Calculated properties

DFT (PBE) predicts that B12 La1 (No. 225) has a heat of formation of -0.18 eV atom⁻¹.
hybrid DFT (HSE06) gives Cl1 Li7 N2 (No. 166) a heat of formation of -0.70 eV atom⁻¹.
DFT (r2SCAN) predicts that YRh2P2 (I4/mmm) has a heat of formation of -1.19 eV atom⁻¹.
DFT (r2SCAN) predicts that Ge1 Mn1 Te3 (No. 12) has a heat of formation of -0.27 eV atom⁻¹.